rev-vdW-DF2//r2SCAN+rVV10 run on dried amorphous SiO2, with strained, exposed Si and 1.4 free OH per nm², reaction O-H* + Si2Cl6 → O-Si(SiCl3)Cl2* + HCl (first ligand exchange; SiCl3 = trichlorosilyl), simulation box cross-sectional area: 1.45 nm2 (remark: not checked against measurements; may bind too strongly, as part of the slab is held; one patch of a glass that a learned potential made) finished: adsorption energy before reaction (negative if bound) = -0.73 eV